DFT results

r2SCAN meta-GGA predicts that Li₈PbO₆ in No. 148 has an effective mass of electrons of 0.77 m_0.